DFT (r2SCAN) gives Ni6IrZn2 in C2/m a density of states at the Fermi energy of 0.88 per eV per atom.
DFT (r2SCAN) predicts that NiIr2S4 in Fd-3m has a density of states at the Fermi energy of 0.44 per eV per atom.
DFT (r2SCAN) gives Y2Pt9Sb in P4/mmm a density of states at the Fermi energy of 0.45 per eV per atom.
DFT (r2SCAN) gives Pr5Si3 in I4/mcm a density of states at the Fermi energy of 0.61 per eV per atom.
DFT (r2SCAN) predicts that Ba2Pt7Al12 in P-6 has a density of states at the Fermi energy of 0.37 per eV per atom.
DFT (r2SCAN) gives Mg2AgZn16 in R3m a density of states at the Fermi energy of 0.26 per eV per atom.
DFT (r2SCAN) gives BaNiZn2 in Cmcm a density of states at the Fermi energy of 0.53 per eV per atom.
DFT (r2SCAN) gives PdPt5As in P4/mmm a density of states at the Fermi energy of 0.76 per eV per atom.
DFT (r2SCAN) predicts that Zr2CuAs4 in P-4m2 has a density of states at the Fermi energy of 0.20 per eV per atom.
r2SCAN+U+rVV10 predicts that RbCaMn2Br8 in P-3 has a density of states at the Fermi energy of 0.80 per eV per atom.
DFT (r2SCAN) gives Ca2Pt4GeSb3 in P-4m2 a density of states at the Fermi energy of 0.49 per eV per atom.
DFT (r2SCAN) gives Zr2NiPdCu2Ga2 in P-4m2 a density of states at the Fermi energy of 0.34 per eV per atom.
DFT (r2SCAN) predicts that Ti2CuZn3 in Pmm2 has a density of states at the Fermi energy of 0.43 per eV per atom.
DFT (r2SCAN) gives Sc2FeCo5B2 in P4/mbm a density of states at the Fermi energy of 0.20 per eV per atom.
DFT (r2SCAN) gives Rh3Ir in Cmmm a density of states at the Fermi energy of 1.16 per eV per atom.
DFT (r2SCAN) gives Sr2PtSi2 in C2/m a density of states at the Fermi energy of 0.48 per eV per atom.